TaW3S3Se5 (P1), vanadium substitutional on W (next to 1 S and 5 Se), 1 out of 6 | r2SCAN+D3(BJ) | DOS within ~0.4 eV of E_F: 0.401 states/eV per atom
Zr5TaGe4 (P4/m), Sb_Ge center, 1 out of 12 | DFT-PBEsol | DOS within ~0.4 eV of E_F: 0.608 states/eV per atom
Mg6RhAg (I4/mmm), V_Ag^× center, 72 atoms/cell | DFT-HSE06 | DOS within ~0.4 eV of E_F: 0.293 states/eV per atom
Rh7Al (Fm-3m), V_Al^× center, 32 atoms/cell | DFT-HSE06 | DOS within ~0.4 eV of E_F: 0.714 states/eV per atom
IrCoNi2Al4 (I4mm), V_Al^× center (site 1 of 2), 32 atoms/cell | HSE12s | DOS within ~0.4 eV of E_F: 0.243 states/eV per atom
BIn3Sb2As2 (Cmm2) | DFT-r2SCAN | DOS within ~0.4 eV of E_F: 0.115 states/eV per atom
CoNi2Ir (P4/mmm) | rMGGAC | DOS within ~0.4 eV of E_F: 0.776 states/eV per atom | spin polarization ratio near the Fermi energy: -44.12 % | largest on-site spin moment: 2.286 μ_B
Ti6IrGe2 (P-62m) | r2SCAN+SOC | DOS within ~0.4 eV of E_F: 0.963 states/eV per atom
TaW4S9Te (R3m), Te_W^× center (site 1 of 4), 45 atoms/cell | TM | DOS within ~0.4 eV of E_F: 0.213 states/eV per atom
InBPAs (Pmm2), V_In^× center, 32 atoms/cell | DFT-HSE06 | DOS within ~0.4 eV of E_F: 0.128 states/eV per atom
BaLa4FeCu4O13 (P4/m) | r2SCAN+rVV10 | DOS within ~0.4 eV of E_F: 0.155 states/eV per atom | spin polarization ratio near the Fermi energy: -3.98 % | largest on-site spin moment: 3.804 μ_B
Sn3Ge4C (R3m) | DFT-r2SCAN | DOS within ~0.4 eV of E_F: 0.139 states/eV per atom | mixing energy relative to Sn3Ge5 and Sn3C5 in the P-43m structure: 98.08 meV per atom
Cu5NiSb2 (I4/mmm) | DFT-r2SCAN | DOS within ~0.4 eV of E_F: 0.363 states/eV per atom | mixing energy relative to Ni3Sb and Cu3Sb in the Pm-3m structure: 2.391 meV per atom
CaZnIn5 (P4/mmm), Hf_Ca center, 1 out of 4 | DFT-PBEsol | DOS within ~0.4 eV of E_F: 0.401 states/eV per atom
Pt3In7 (Im-3m), Sn_Pt center, 1 out of 12 | r2SCAN+rVV10 | DOS within ~0.4 eV of E_F: 0.228 states/eV per atom
Cu3Au-type Ni3Sn, Na_Sn center, 1 out of 8 | DFT-HSE06 | DOS within ~0.4 eV of E_F: 0.317 states/eV per atom | spin polarization ratio near the Fermi energy: -0.75 % | M_tot per cell: 6.546 μ_B | largest on-site spin moment: 0.412 μ_B
niobium diboride (P6_3/mmc) | MS-B86bl | DOS within ~0.4 eV of E_F: 0.117 states/eV per atom
Fe3Pt (Pm-3n), Au_Pt center, 1 out of 8 | DFT-r2SCAN | DOS within ~0.4 eV of E_F: 0.515 states/eV per atom | spin polarization ratio near the Fermi energy: -49.84 % | M_tot per cell: 72.46 μ_B | largest on-site spin moment: 2.952 μ_B
MgHf4InC2 (P-6m2), Sn_In center, 1 out of 4 | r2SCAN+SOC | DOS within ~0.4 eV of E_F: 0.414 states/eV per atom
Sc4Ir7Ge6 (Im-3m), Ag_Ir center (6-fold site), 14.3% Ag doping | LDA (VWN) | DOS within ~0.4 eV of E_F: 0.423 states/eV per atom
In3PSb2 (P-3m1), In_i^× center, 24 atoms/cell | r2SCAN+SOC | DOS within ~0.4 eV of E_F: 0.392 states/eV per atom
ZrTiPt2Si2 (Pmc21), Ni substituting for Pt (next to 2 Pt, 4 Si, 4 Ti and 2 Zr), 1 in 8 | OFR2 (remark: doubtful: the average over energy may be far from the value at the Fermi level itself, and can even change the other way) | DOS within ~0.4 eV of E_F: 0.381 states/eV per atom
Sr2Pd4Zn5 (Fmmm), V_Pd^× center, 33 atoms/cell | r2SCAN+SOC | DOS within ~0.4 eV of E_F: 0.358 states/eV per atom
Ge3Si11C2 (P1), N_C center (next to 4 Si), 1 out of 4 | DFT-PBEsol | DOS within ~0.4 eV of E_F: 0.160 states/eV per atom
Ti2NbMo3N6 (R3), C_N center (site 1 of 2), 1 out of 24 | DFT-HSE06 | DOS within ~0.4 eV of E_F: 0.261 states/eV per atom
Ca3LaPd4 (P4/mmm), Y substituting for La, 1 in 4 | DFT-r2SCAN | DOS within ~0.4 eV of E_F: 0.349 states/eV per atom
Ti7VMo4Co4 (Immm), short dopant–dopant distance | DFT-HSE06 | DOS within ~0.4 eV of E_F: 0.419 states/eV per atom
DyCu4In (F-43m), Zn_In center, 1 out of 4 | DFT-r2SCAN | DOS within ~0.4 eV of E_F: 0.637 states/eV per atom | spin polarization ratio near the Fermi energy: -53.29 % | M_tot per cell: 20.02 μ_B | largest on-site spin moment: 4.913 μ_B
Nb3Te4 (P6_3/m) | optB88-vdW | DOS within ~0.4 eV of E_F: 0.481 states/eV per atom
Sc2Pt3Sn (P-3m1), Al_Sn center, 1 out of 6 | DFT-r2SCAN | DOS within ~0.4 eV of E_F: 0.451 states/eV per atom
TaMoN (P4/nmm), Sb substituting for Mo, 1 in 8 | DFT-HSE06 | DOS within ~0.4 eV of E_F: 0.193 states/eV per atom
AuAgIn (I4mm), Ag_Au^× center, 27 atoms/cell | DFT-PBEsol | DOS within ~0.4 eV of E_F: 0.318 states/eV per atom